Relaxed structures from a DFT study of O on C's site at the C core of the basal 90° Shockley partial in SiC (P63mc)

They can include metastable forms and reference structures, such as a clean host or a free molecule. Learned potentials proposed many of the starting structures, and made any amorphous part.

The defect in the dipole's cell (C447OSi448, charge -2), relaxed in r2SCAN:
896
Lattice="19.5304 -20.1947 -1.4829 17.7455 20.1947 1.5496 0 0 12.3107" pbc="T T T"
C 19.102 -17.972 -0.007
Si 20.901 -17.352 -0.005
C 20.986 -15.456 0.011
C 15.691 -15.423 0.003
Si 17.464 -14.803 0.009
Si 22.78 -14.836 0.016
C 17.5 -12.908 0.023
C 22.817 -12.928 0.033
Si 15.736 -12.275 0.022
Si 21.044 -12.291 0.03
Si 26.391 -12.326 0.048
C 10.428 -10.408 0.023
C 15.736 -10.394 0.033
C 21.054 -10.395 0.042
Si 13.962 -9.773 0.03
Si 19.274 -9.762 0.04
C 8.647 -7.938 0.01
C 13.939 -7.893 0.04
Si 10.415 -7.327 0.028
Si 15.695 -7.255 0.048
C 10.403 -5.471 0.038
C 31.809 -5.319 0.038
Si 6.921 -4.846 -0.005
Si 28.178 -4.567 0.042
C 6.971 -2.982 -0.025
C 33.732 -2.813 0.015
C 28.169 -2.596 0.017
Si 5.282 -2.255 -0.046
Si 31.964 -2.147 0.002
C 26.4 -10.404 0.053
Si 24.621 -9.753 0.05
C 19.251 -7.865 0.052
C 24.616 -7.835 0.06
C 29.971 -7.827 0.053
Si 21.023 -7.232 0.058
Si 26.399 -7.177 0.062
C 15.644 -5.373 0.063
C 20.969 -5.342 0.072
C 26.383 -5.257 0.072
Si 12.141 -4.801 0.057
Si 17.392 -4.726 0.07
Si 22.739 -4.692 0.079
C 12.089 -2.934 0.08
C 17.278 -2.835 0.085
C 22.62 -2.801 0.1
Si 10.33 -2.344 0.088
Si 15.479 -2.216 0.088
Si 20.795 -2.186 0.093
Si 26.217 -2.065 0.109
C 10.169 -0.535 0.148
C 15.256 -0.333 0.106
C 20.572 -0.304 0.106
Si 13.413 0.269 0.133
Si 18.772 0.322 0.096
Si 24.039 0.365 0.149
C 25.814 -0.222 0.231
C 7.94 -0.551 1.373
C 29.638 -0.19 1.381
Si 18.245 -17.336 1.534
C 18.331 -15.442 1.547
Si 14.832 -14.776 1.544
Si 7.767 -7.337 1.546
C 7.777 -5.482 1.536
C 4.405 -2.883 1.499
Si 7.84 -2.356 1.51
Si 2.684 -2.218 1.492
Si 34.662 -2.186 1.55
Si 29.208 -2.038 1.526
C 2.865 -0.324 1.471
C 34.874 -0.293 1.523
Si 4.668 0.284 1.458
Si 36.672 0.33 1.534
Si 31.412 0.384 1.473
C 4.916 2.175 1.478
C 31.588 2.277 1.523
Si 6.762 2.748 1.478
Si 33.359 2.881 1.536
Si 28.166 3.016 1.538
C 6.818 4.661 1.506
C 8.638 7.208 1.55
C 12.206 9.774 1.549
Si 10.428 10.436 1.543
C 15.797 12.308 1.537
C 21.097 12.283 1.545
Si 17.581 12.931 1.537
Si 22.869 12.891 1.548
Si 12.239 12.975 1.533
C 17.638 14.821 1.522
C 22.898 14.763 1.534
Si 14.094 15.485 1.517
Si 19.428 15.45 1.521
C 19.541 17.345 1.5
Si 17.799 17.993 1.497
C 23.656 -15.475 1.557
Si 20.114 -14.817 1.553
C 25.49 -12.953 1.583
C 14.857 -12.891 1.558
C 20.154 -12.916 1.567
Si 13.09 -12.268 1.557
Si 18.385 -12.285 1.565
Si 23.715 -12.303 1.577
C 13.086 -10.399 1.566
C 18.389 -10.395 1.576
C 23.726 -10.395 1.586
Si 11.311 -9.795 1.562
Si 16.613 -9.763 1.574
Si 21.944 -9.758 1.584
Si 27.291 -9.752 1.595
C 11.297 -7.929 1.566
C 16.588 -7.874 1.586
C 21.929 -7.854 1.595
C 27.295 -7.823 1.599
Si 13.051 -7.288 1.581
Si 18.352 -7.242 1.592
Si 23.708 -7.211 1.6
Si 29.077 -7.169 1.591
C 13.016 -5.418 1.597
C 18.296 -5.356 1.606
C 23.666 -5.314 1.614
C 29.09 -5.236 1.582
Si 9.535 -4.871 1.581
Si 14.749 -4.746 1.605
Si 20.055 -4.714 1.613
Si 30.921 -4.657 1.574
Si 25.446 -4.643 1.619
C 9.543 -3.029 1.615
C 14.648 -2.857 1.625
C 19.935 -2.822 1.628
C 30.998 -2.76 1.55
C 25.349 -2.747 1.646
Si 12.857 -2.25 1.633
Si 18.127 -2.201 1.625
Si 23.487 -2.153 1.642
C 17.92 -0.316 1.634
Si 16.104 0.306 1.639
Si 21.417 0.337 1.647
C 10.486 2.078 1.616
C 15.942 2.201 1.617
C 21.251 2.23 1.621
C 26.43 2.389 1.621
Si 12.291 2.75 1.613
Si 17.704 2.835 1.613
Si 22.991 2.875 1.623
C 12.235 4.662 1.584
C 17.619 4.726 1.594
C 22.924 4.762 1.599
C 28.18 4.871 1.551
Si 8.628 5.268 1.552
Si 14.019 5.324 1.585
Si 19.383 5.364 1.594
Si 24.669 5.43 1.59
Si 29.948 5.451 1.552
C 13.992 7.235 1.569
C 19.342 7.258 1.577
C 24.645 7.304 1.577
C 29.954 7.324 1.566
Si 12.203 7.858 1.562
Si 17.561 7.878 1.572
Si 22.873 7.897 1.576
Si 28.18 7.926 1.567
C 17.551 9.77 1.557
C 22.858 9.771 1.564
Si 15.776 10.406 1.552
Si 21.09 10.398 1.559
Si 26.398 10.391 1.567
C 12.563 -0.378 1.704
C 23.205 -0.279 1.678
Si 10.605 0.169 1.746
Si 26.633 0.531 1.807
Si 7.329 0.21 2.88
Si 28.816 0.543 2.888
C 6.979 -2.996 3.04
Si 5.3 -2.255 3.031
C 5.493 -0.359 2.995
C 32.242 -0.262 3.023
Si 2.037 0.316 3.016
C 7.646 2.105 3.018
C 2.23 2.209 3.021
Si 4.046 2.821 3.023
C 16.886 17.36 3.041
C 19.101 -17.971 3.075
Si 20.9 -17.35 3.082
C 20.986 -15.454 3.092
C 15.69 -15.423 3.081
Si 17.463 -14.803 3.087
Si 22.781 -14.834 3.101
C 17.5 -12.908 3.101
C 22.818 -12.927 3.114
Si 15.736 -12.275 3.099
Si 21.044 -12.291 3.109
Si 26.391 -12.325 3.13
C 10.429 -10.409 3.1
C 15.736 -10.395 3.11
C 21.053 -10.394 3.12
C 26.399 -10.404 3.132
Si 13.962 -9.775 3.108
Si 19.273 -9.762 3.118
Si 24.62 -9.752 3.129
C 8.646 -7.946 3.088
C 13.94 -7.897 3.118
C 19.251 -7.865 3.129
C 24.616 -7.835 3.138
C 29.971 -7.827 3.131
Si 10.415 -7.34 3.105
Si 15.695 -7.256 3.126
Si 21.023 -7.232 3.135
Si 26.399 -7.177 3.14
C 10.403 -5.489 3.118
C 15.644 -5.374 3.141
C 20.969 -5.342 3.149
C 26.383 -5.257 3.15
C 31.809 -5.319 3.115
Si 6.922 -4.852 3.068
Si 12.133 -4.806 3.138
Si 17.392 -4.726 3.147
Si 28.178 -4.567 3.119
C 33.732 -2.813 3.093
C 28.169 -2.596 3.094
Si 31.964 -2.146 3.08
Si 34.032 0.347 3.058
C 34.206 2.24 3.075
C 29.009 2.399 3.06
Si 9.526 2.669 3.123
Si 15.019 2.814 3.15
Si 30.764 2.941 3.066
C 9.523 4.614 3.108
C 14.938 4.708 3.128
C 20.28 4.739 3.136
C 25.548 4.832 3.13
C 30.814 4.819 3.088
Si 5.931 5.322 3.051
Si 11.317 5.286 3.116
Si 16.712 5.351 3.128
Si 22.036 5.382 3.134
Si 27.303 5.466 3.098
C 11.311 7.214 3.102
C 16.673 7.251 3.113
C 21.999 7.269 3.117
C 27.296 7.33 3.104
Si 9.531 7.858 3.089
Si 14.885 7.87 3.106
Si 20.223 7.883 3.114
Si 25.522 7.916 3.112
C 9.537 9.784 3.082
C 14.882 9.77 3.092
C 20.208 9.767 3.1
C 25.512 9.779 3.107
Si 13.104 10.415 3.086
Si 18.438 10.403 3.094
Si 23.74 10.39 3.102
C 13.124 12.326 3.074
C 18.453 12.297 3.079
C 23.739 12.264 3.089
Si 14.916 12.944 3.073
Si 20.23 12.917 3.08
C 14.97 14.838 3.059
C 20.278 14.803 3.066
Si 22.057 15.419 3.069
Si 16.772 15.464 3.058
Si 22.739 -4.692 3.156
C 12.073 -2.924 3.17
C 17.279 -2.835 3.162
C 22.62 -2.801 3.177
Si 10.301 -2.387 3.195
Si 15.481 -2.215 3.163
Si 20.796 -2.186 3.169
Si 26.218 -2.065 3.187
C 15.258 -0.332 3.185
C 20.574 -0.304 3.181
Si 13.415 0.272 3.209
Si 18.774 0.322 3.169
Si 24.04 0.365 3.227
C 13.246 2.168 3.158
C 18.61 2.216 3.153
C 23.866 2.26 3.166
Si 20.362 2.851 3.155
Si 25.573 2.964 3.158
C 25.816 -0.222 3.309
C 9.863 -0.563 3.46
C 8.264 -0.555 4.229
Si 7.875 -2.386 4.542
C 29.637 -0.19 4.458
Si 4.698 0.29 4.537
Si 18.242 -17.334 4.613
C 23.661 -15.479 4.641
C 18.329 -15.441 4.625
Si 14.832 -14.776 4.621
Si 20.111 -14.815 4.632
C 14.857 -12.891 4.635
C 20.152 -12.915 4.645
Si 13.091 -12.269 4.634
Si 18.384 -12.284 4.642
C 13.087 -10.401 4.644
Si 11.312 -9.799 4.641
C 11.299 -7.936 4.645
Si 7.765 -7.347 4.623
C 7.775 -5.496 4.612
C 4.412 -2.884 4.572
C 30.998 -2.76 4.628
Si 2.692 -2.217 4.571
Si 34.661 -2.185 4.63
Si 29.207 -2.038 4.603
C 2.884 -0.321 4.554
C 34.872 -0.292 4.604
Si 36.67 0.331 4.619
Si 31.411 0.384 4.55
C 4.922 2.183 4.56
C 31.588 2.277 4.601
Si 6.767 2.769 4.559
Si 33.358 2.881 4.614
Si 28.166 3.016 4.615
C 6.819 4.676 4.593
C 28.18 4.871 4.629
Si 8.629 5.28 4.633
Si 29.948 5.451 4.63
C 8.638 7.215 4.629
C 13.994 7.239 4.647
C 29.955 7.324 4.643
Si 12.205 7.862 4.638
Si 17.562 7.879 4.649
Si 28.181 7.925 4.644
C 12.206 9.776 4.626
C 17.551 9.77 4.635
C 22.857 9.768 4.642
Si 10.429 10.437 4.62
Si 15.776 10.407 4.628
Si 21.089 10.396 4.637
Si 26.398 10.386 4.645
C 15.796 12.308 4.614
C 21.096 12.281 4.622
Si 17.58 12.93 4.615
Si 22.867 12.887 4.625
Si 12.239 12.975 4.611
C 17.636 14.821 4.601
C 22.897 14.758 4.611
Si 19.424 15.449 4.602
Si 14.094 15.485 4.595
C 19.534 17.344 4.585
Si 17.794 17.993 4.58
C 17.98 19.889 4.563
C 25.493 -12.959 4.668
Si 23.717 -12.304 4.657
C 18.389 -10.395 4.654
C 23.728 -10.396 4.665
Si 16.613 -9.764 4.652
Si 21.944 -9.759 4.662
Si 27.291 -9.75 4.673
C 16.588 -7.874 4.663
C 21.929 -7.855 4.673
C 27.295 -7.822 4.677
Si 13.052 -7.291 4.657
Si 18.352 -7.243 4.669
Si 23.708 -7.211 4.678
Si 29.078 -7.168 4.669
C 13.018 -5.42 4.673
C 18.296 -5.356 4.683
C 23.666 -5.313 4.691
C 29.09 -5.235 4.66
Si 9.537 -4.908 4.665
Si 14.751 -4.749 4.682
Si 20.056 -4.714 4.69
Si 30.921 -4.657 4.652
Si 25.446 -4.642 4.696
C 9.55 -3.082 4.713
C 14.655 -2.858 4.701
C 19.937 -2.822 4.705
C 25.349 -2.747 4.723
Si 12.868 -2.256 4.712
Si 18.131 -2.201 4.7
Si 23.488 -2.153 4.719
C 17.93 -0.316 4.707
Si 16.122 0.309 4.707
Si 21.418 0.337 4.723
C 10.513 2.084 4.692
C 15.948 2.204 4.689
C 21.251 2.23 4.698
C 26.43 2.389 4.699
Si 12.308 2.765 4.686
Si 17.708 2.838 4.688
Si 22.991 2.875 4.7
C 12.241 4.671 4.661
C 17.621 4.728 4.67
C 22.924 4.762 4.676
Si 14.024 5.33 4.662
Si 19.385 5.365 4.67
Si 24.669 5.43 4.668
C 19.343 7.259 4.655
C 24.645 7.303 4.654
Si 22.872 7.895 4.654
C 12.583 -0.375 4.778
C 23.206 -0.279 4.755
Si 10.697 0.179 4.893
Si 26.632 0.531 4.886
Si 7.49 0.206 5.868
C 5.613 -0.364 6.018
Si 28.815 0.543 5.967
Si 6.93 -4.848 6.136
C 6.999 -2.98 6.095
Si 5.322 -2.253 6.091
C 32.24 -0.262 6.101
Si 2.056 0.316 6.097
Si 34.029 0.348 6.136
C 7.696 2.099 6.074
C 2.239 2.21 6.103
C 29.008 2.399 6.138
Si 4.063 2.815 6.109
Si 30.764 2.941 6.144
Si 5.939 5.31 6.142
C 14.97 14.838 6.138
C 20.279 14.803 6.144
Si 22.059 15.42 6.144
Si 16.771 15.464 6.138
C 16.884 17.36 6.122
C 19.1 -17.97 6.151
Si 20.9 -17.349 6.156
C 20.984 -15.453 6.169
C 15.69 -15.422 6.159
Si 17.462 -14.802 6.165
Si 22.78 -14.835 6.177
C 17.5 -12.907 6.179
C 22.816 -12.927 6.191
Si 15.736 -12.275 6.177
Si 21.044 -12.29 6.187
Si 26.393 -12.323 6.208
C 10.429 -10.409 6.179
C 15.735 -10.394 6.188
C 21.053 -10.394 6.198
C 26.4 -10.402 6.21
Si 13.961 -9.774 6.186
Si 19.273 -9.761 6.196
Si 24.621 -9.752 6.206
C 8.646 -7.946 6.168
C 13.939 -7.895 6.197
C 19.251 -7.865 6.207
C 24.616 -7.834 6.215
C 29.971 -7.826 6.209
Si 10.419 -7.348 6.187
Si 15.695 -7.256 6.204
Si 21.024 -7.233 6.213
Si 26.399 -7.177 6.218
C 10.412 -5.502 6.202
C 15.646 -5.374 6.218
C 20.97 -5.342 6.226
C 26.383 -5.257 6.227
C 31.809 -5.319 6.193
Si 12.141 -4.814 6.216
Si 17.394 -4.727 6.224
Si 22.739 -4.693 6.234
Si 28.178 -4.567 6.197
C 12.095 -2.937 6.245
C 17.285 -2.836 6.238
C 33.73 -2.814 6.172
C 28.169 -2.596 6.172
Si 15.491 -2.217 6.239
Si 20.797 -2.186 6.246
Si 31.962 -2.146 6.158
C 15.288 -0.332 6.249
Si 18.778 0.322 6.245
C 13.268 2.177 6.226
C 18.611 2.216 6.23
C 34.204 2.24 6.153
C 23.865 2.26 6.244
Si 9.565 2.693 6.195
Si 15.034 2.822 6.223
Si 20.362 2.851 6.232
Si 25.573 2.964 6.236
C 9.536 4.628 6.183
C 14.946 4.715 6.204
C 20.28 4.739 6.213
C 25.548 4.832 6.208
C 30.813 4.819 6.165
Si 11.328 5.298 6.193
Si 16.717 5.355 6.205
Si 22.036 5.382 6.212
Si 27.303 5.466 6.176
C 11.315 7.222 6.179
C 16.676 7.254 6.19
C 21.999 7.269 6.196
C 27.297 7.33 6.182
Si 9.533 7.862 6.168
Si 14.889 7.874 6.183
Si 20.223 7.883 6.192
Si 25.522 7.914 6.191
C 9.537 9.786 6.16
C 14.883 9.773 6.169
C 20.208 9.767 6.178
C 25.512 9.777 6.185
Si 13.104 10.417 6.163
Si 18.438 10.403 6.172
Si 23.739 10.387 6.18
C 13.124 12.327 6.152
C 18.454 12.297 6.157
C 23.737 12.259 6.167
Si 14.916 12.944 6.151
Si 20.23 12.917 6.158
C 22.621 -2.801 6.254
Si 10.334 -2.406 6.266
Si 26.217 -2.065 6.265
C 20.576 -0.304 6.258
Si 13.473 0.282 6.268
Si 24.039 0.365 6.305
C 25.814 -0.222 6.387
C 9.942 -0.579 6.528
C 8.393 -0.569 7.224
C 29.636 -0.19 7.536
C 4.433 -2.882 7.64
Si 7.899 -2.376 7.593
Si 2.711 -2.214 7.642
C 2.933 -0.323 7.614
Si 4.803 0.268 7.614
Si 31.41 0.385 7.629
C 4.961 2.166 7.636
C 17.99 19.889 7.642
Si 18.242 -17.334 7.689
C 23.662 -15.482 7.709
C 18.328 -15.441 7.702
Si 14.832 -14.776 7.699
Si 20.111 -14.815 7.708
C 25.494 -12.962 7.739
C 14.857 -12.891 7.713
C 20.152 -12.915 7.722
Si 13.091 -12.269 7.712
Si 18.384 -12.284 7.72
Si 23.717 -12.305 7.732
C 13.087 -10.401 7.723
C 18.389 -10.395 7.731
C 23.728 -10.396 7.742
Si 11.312 -9.798 7.722
Si 16.613 -9.764 7.73
Si 21.945 -9.759 7.74
C 11.3 -7.934 7.73
C 16.588 -7.874 7.741
Si 7.765 -7.339 7.701
Si 13.052 -7.289 7.739
Si 18.353 -7.243 7.747
Si 29.078 -7.168 7.747
C 7.777 -5.482 7.689
C 29.09 -5.235 7.738
Si 9.544 -4.903 7.741
Si 30.921 -4.657 7.73
C 30.997 -2.76 7.706
Si 34.661 -2.185 7.706
Si 29.207 -2.038 7.681
C 34.872 -0.292 7.679
Si 36.67 0.331 7.692
C 10.56 2.109 7.748
C 31.587 2.277 7.679
Si 6.82 2.696 7.651
Si 33.357 2.882 7.692
Si 28.165 3.015 7.693
C 6.842 4.635 7.681
C 12.257 4.687 7.736
C 17.622 4.729 7.749
C 28.18 4.87 7.707
Si 8.639 5.279 7.712
Si 14.034 5.339 7.739
Si 19.386 5.366 7.749
Si 24.669 5.43 7.746
Si 29.948 5.451 7.708
C 8.64 7.214 7.706
C 13.999 7.245 7.724
C 19.343 7.26 7.733
C 24.645 7.303 7.733
C 29.955 7.323 7.721
Si 12.209 7.867 7.716
Si 17.563 7.881 7.727
Si 22.872 7.895 7.733
Si 28.181 7.925 7.722
C 12.208 9.779 7.704
C 17.551 9.771 7.713
C 22.857 9.768 7.721
Si 10.429 10.438 7.699
Si 15.776 10.408 7.707
Si 21.09 10.397 7.715
Si 26.397 10.386 7.724
C 15.797 12.308 7.692
C 21.098 12.282 7.699
Si 17.581 12.931 7.693
Si 22.87 12.888 7.701
Si 12.239 12.975 7.689
C 17.638 14.821 7.679
C 22.904 14.761 7.686
Si 19.428 15.45 7.679
Si 14.093 15.485 7.673
C 19.54 17.344 7.662
Si 17.8 17.994 7.658
Si 27.292 -9.75 7.75
C 21.929 -7.855 7.75
C 27.295 -7.821 7.754
Si 23.708 -7.211 7.756
C 13.019 -5.416 7.756
C 18.297 -5.357 7.761
C 23.666 -5.313 7.769
Si 14.755 -4.749 7.761
Si 20.057 -4.714 7.768
Si 25.446 -4.642 7.774
C 9.561 -3.083 7.775
C 14.665 -2.86 7.779
C 19.939 -2.823 7.783
C 25.348 -2.747 7.801
Si 12.885 -2.255 7.786
Si 18.134 -2.201 7.779
Si 23.487 -2.153 7.798
C 12.673 -0.368 7.816
C 17.936 -0.316 7.785
C 23.204 -0.279 7.834
Si 16.132 0.31 7.785
Si 21.416 0.337 7.802
C 15.95 2.205 7.768
C 21.25 2.23 7.776
C 26.429 2.389 7.777
Si 12.336 2.786 7.756
Si 17.71 2.839 7.767
Si 22.991 2.875 7.778
C 22.924 4.762 7.754
Si 10.857 0.207 7.896
Si 26.631 0.531 7.964
Si 8.068 0.117 9.048
Si 28.814 0.543 9.046
C 5.639 -0.389 9.113
C 19.102 -17.972 9.225
Si 20.902 -17.352 9.226
C 20.985 -15.455 9.243
C 15.69 -15.422 9.236
Si 17.462 -14.802 9.243
Si 22.781 -14.838 9.248
C 8.647 -7.939 9.245
Si 6.942 -4.824 9.217
C 7.03 -2.929 9.184
C 33.731 -2.814 9.249
C 28.168 -2.595 9.25
Si 5.326 -2.229 9.169
Si 31.963 -2.146 9.235
C 32.24 -0.262 9.178
Si 2.065 0.313 9.15
Si 34.03 0.348 9.213
C 7.805 2.036 9.193
C 2.243 2.208 9.169
C 34.204 2.24 9.23
C 29.008 2.399 9.216
Si 4.067 2.81 9.168
Si 30.763 2.941 9.222
C 30.813 4.819 9.243
Si 5.942 5.306 9.206
Si 9.534 7.86 9.246
C 9.538 9.785 9.238
C 14.883 9.774 9.248
Si 13.105 10.417 9.242
Si 18.439 10.404 9.25
C 13.124 12.327 9.23
C 18.456 12.298 9.235
C 23.739 12.264 9.245
Si 14.917 12.944 9.229
Si 20.233 12.919 9.235
C 14.97 14.838 9.215
C 20.286 14.804 9.22
Si 22.067 15.426 9.217
Si 16.772 15.464 9.214
C 16.885 17.359 9.197
C 17.5 -12.907 9.256
C 22.817 -12.929 9.266
Si 15.736 -12.275 9.255
Si 21.044 -12.291 9.264
Si 26.393 -12.325 9.281
C 10.428 -10.408 9.258
C 15.736 -10.394 9.266
C 21.054 -10.395 9.275
C 26.401 -10.404 9.286
Si 13.962 -9.774 9.264
Si 19.274 -9.762 9.273
Si 24.621 -9.753 9.283
C 13.941 -7.896 9.275
C 19.251 -7.865 9.285
C 24.616 -7.835 9.293
C 29.971 -7.827 9.287
Si 10.418 -7.337 9.269
Si 15.697 -7.256 9.282
Si 21.024 -7.233 9.291
Si 26.399 -7.177 9.295
C 10.407 -5.486 9.285
C 15.648 -5.375 9.296
C 20.969 -5.342 9.305
C 26.383 -5.257 9.305
C 31.809 -5.319 9.271
Si 12.132 -4.793 9.292
Si 17.396 -4.727 9.302
Si 22.739 -4.692 9.312
Si 28.178 -4.567 9.275
C 12.067 -2.906 9.315
C 17.288 -2.836 9.316
C 22.62 -2.801 9.333
Si 10.299 -2.315 9.307
Si 15.495 -2.216 9.319
Si 20.796 -2.187 9.326
Si 26.217 -2.065 9.342
C 15.299 -0.331 9.329
C 20.573 -0.304 9.338
Si 13.489 0.283 9.348
Si 18.774 0.322 9.328
C 13.268 2.179 9.308
C 18.609 2.216 9.311
C 23.865 2.26 9.322
Si 9.617 2.714 9.273
Si 15.034 2.823 9.305
Si 20.361 2.851 9.311
Si 25.572 2.964 9.314
C 9.555 4.639 9.257
C 14.947 4.716 9.284
C 20.28 4.739 9.292
C 25.547 4.832 9.286
Si 11.339 5.305 9.27
Si 16.718 5.356 9.284
Si 22.036 5.382 9.29
Si 27.303 5.466 9.254
C 11.319 7.226 9.256
C 16.677 7.254 9.268
C 21.999 7.27 9.274
C 27.296 7.331 9.26
Si 14.89 7.875 9.263
Si 20.223 7.884 9.27
Si 25.522 7.915 9.269
C 20.209 9.769 9.256
C 25.512 9.778 9.264
Si 23.739 10.39 9.258
C 9.992 -0.442 9.386
Si 24.038 0.365 9.383
C 25.813 -0.222 9.465
C 29.637 -0.19 10.614
Si 4.745 0.269 10.628
C 4.424 -2.883 10.717
Si 2.701 -2.216 10.713
C 2.901 -0.325 10.682
Si 31.411 0.384 10.706
C 4.948 2.167 10.693
Si 6.804 2.712 10.697
C 6.836 4.641 10.736
C 19.544 17.343 10.731
Si 17.803 17.994 10.73
C 17.995 19.889 10.707
Si 18.244 -17.336 10.765
C 23.66 -15.483 10.784
C 18.33 -15.442 10.779
Si 14.832 -14.776 10.777
Si 20.112 -14.817 10.784
C 25.492 -12.96 10.813
C 14.857 -12.891 10.791
C 20.153 -12.916 10.799
Si 13.09 -12.268 10.79
Si 18.384 -12.284 10.798
Si 23.717 -12.305 10.808
C 13.086 -10.399 10.8
C 18.389 -10.395 10.809
C 23.727 -10.396 10.819
Si 11.311 -9.795 10.799
Si 16.613 -9.763 10.808
Si 21.944 -9.759 10.817
Si 27.292 -9.752 10.827
C 11.299 -7.931 10.805
C 16.589 -7.874 10.819
C 21.929 -7.855 10.828
C 27.295 -7.822 10.832
Si 7.768 -7.329 10.778
Si 13.052 -7.286 10.812
Si 18.353 -7.243 10.825
Si 23.708 -7.211 10.834
Si 29.078 -7.169 10.825
C 7.778 -5.468 10.77
C 13.018 -5.414 10.825
C 18.297 -5.356 10.84
C 23.665 -5.314 10.847
C 29.09 -5.235 10.815
Si 9.536 -4.859 10.812
Si 14.753 -4.747 10.836
Si 20.056 -4.714 10.846
Si 30.921 -4.657 10.807
C 9.531 -2.999 10.841
C 30.997 -2.76 10.783
Si 7.824 -2.404 10.773
Si 34.663 -2.186 10.782
Si 29.207 -2.038 10.759
O 7.781 -0.658 10.776
C 34.875 -0.292 10.754
Si 36.675 0.33 10.764
C 10.548 2.109 10.836
C 31.587 2.277 10.756
Si 12.326 2.776 10.844
Si 17.705 2.837 10.847
Si 33.357 2.881 10.769
Si 28.165 3.016 10.771
C 12.253 4.68 10.816
C 17.62 4.727 10.828
C 22.924 4.762 10.832
C 28.18 4.871 10.785
Si 8.637 5.271 10.785
Si 14.03 5.335 10.819
Si 19.384 5.365 10.827
Si 24.668 5.43 10.824
Si 29.948 5.451 10.785
C 8.64 7.21 10.783
C 13.998 7.242 10.803
C 19.342 7.259 10.811
C 24.645 7.304 10.811
C 29.954 7.324 10.799
Si 12.207 7.863 10.797
Si 17.562 7.88 10.806
Si 22.872 7.897 10.811
Si 28.18 7.926 10.8
C 12.207 9.777 10.783
C 17.551 9.771 10.791
C 22.858 9.77 10.799
Si 10.429 10.437 10.777
Si 15.776 10.407 10.785
Si 21.092 10.4 10.793
Si 26.398 10.39 10.802
C 15.798 12.308 10.77
C 21.102 12.288 10.778
Si 17.582 12.931 10.77
Si 22.875 12.898 10.779
Si 12.239 12.975 10.767
C 17.639 14.821 10.755
C 22.914 14.778 10.763
Si 14.094 15.485 10.751
Si 19.43 15.45 10.754
Si 25.446 -4.642 10.852
C 14.659 -2.858 10.851
C 19.937 -2.822 10.862
C 25.348 -2.747 10.879
Si 12.875 -2.249 10.858
Si 18.13 -2.201 10.86
Si 23.487 -2.153 10.876
C 12.643 -0.368 10.873
C 17.927 -0.316 10.869
C 23.204 -0.279 10.912
Si 10.78 0.204 10.916
Si 16.116 0.308 10.875
Si 21.416 0.337 10.881
C 15.944 2.203 10.851
C 21.25 2.23 10.854
C 26.429 2.389 10.854
Si 22.991 2.875 10.856
Si 26.632 0.531 11.041
Si 28.815 0.543 12.123
C 5.467 -0.36 12.213
Si 7.278 0.17 12.233
Si 2.052 0.313 12.228
C 7.662 2.048 12.236
C 2.239 2.206 12.245
Si 4.06 2.809 12.239
C 32.243 -0.262 12.255
Si 34.032 0.347 12.289
C 34.206 2.24 12.307
C 29.009 2.399 12.294
Si 9.547 2.647 12.346
Si 30.764 2.941 12.3
C 9.525 4.602 12.336
C 30.814 4.819 12.321
Si 5.937 5.31 12.275
Si 11.32 5.282 12.348
Si 27.303 5.466 12.331
C 11.311 7.213 12.334
C 16.674 7.251 12.346
C 27.296 7.331 12.338
Si 9.531 7.857 12.323
Si 14.887 7.871 12.341
Si 20.223 7.884 12.347
Si 25.522 7.917 12.346
C 9.537 9.783 12.315
C 14.882 9.771 12.326
C 20.208 9.769 12.333
C 25.512 9.78 12.341
Si 13.104 10.415 12.32
Si 18.439 10.403 12.327
Si 23.74 10.394 12.335
C 13.124 12.327 12.308
C 18.456 12.298 12.312
C 23.741 12.269 12.322
Si 14.917 12.944 12.306
Si 20.232 12.919 12.313
C 14.971 14.839 12.292
C 20.284 14.804 12.297
Si 22.064 15.426 12.297
Si 16.772 15.464 12.291
C 16.887 17.36 12.272
C 13.248 2.168 12.396
C 18.609 2.216 12.389
C 23.865 2.26 12.399
Si 15.02 2.813 12.387
Si 20.36 2.851 12.389
Si 25.573 2.964 12.391
C 14.94 4.708 12.363
C 20.279 4.739 12.37
C 25.548 4.832 12.364
Si 16.713 5.351 12.363
Si 22.035 5.382 12.368
C 21.998 7.27 12.351
C 17.988 19.888 13.787
